DFT results

DFT-HSE06 predicts that CsTlHfO3 [Ama2] has a net magnetization of 0.0 μ_B/atom.

r2SCAN+rVV10 gives Rb2HfBr6 [P-3m1, No. 164] a net magnetization of 0.0 μ_B/atom.

DFT-r2SCAN predicts that Nb6AlSn [Pm-3, No. 200] has a net magnetization of 0.2 μ_B/atom.

r2SCAN+rVV10 gives Li3Ca2Mg [R-3m] a net magnetization of 0.0 μ_B/atom.

DFT-r2SCAN gives Na2ZrBr6 [P-31m, No. 162] a net magnetization of 0.0 μ_B/atom.

rev-vdW-DF2 predicts that LuOF [P4/nmm, No. 129] has a net magnetization of 0.0 μ_B/atom.

r2SCAN+rVV10 gives CsCuFeF6 [P21, No. 4] a net magnetization of 0.0 μ_B/atom.

r2SCANh gives La3B2N4 [Immm, No. 71] a net magnetization of 0.0 μ_B/atom.

r2SCAN+U+rVV10 gives Sr3Fe2O5 [Immm] a net magnetization of 0.0 μ_B/atom.

DFT-PBE gives Ca7YIr2 [Fd-3m, No. 227] a net magnetization of 0.0 μ_B/atom.

r2SCAN+D4 gives P4O4S6 [P-421c, No. 114] a net magnetization of 0.0 μ_B/atom.

r2SCAN+rVV10 predicts that CuMnF4 [C2/m, No. 12] has a net magnetization of 0.7 μ_B/atom.